First-principles data

monoclinic Cs2Au2ZnAs2 [C2/m]; r²SCAN; magnetic moment 0.0 μB/atom
orthorhombic Cs3Pr2Te5 [Pmm2]; PBE (remark: 4f moments left out); magnetic moment 0.0 μB/atom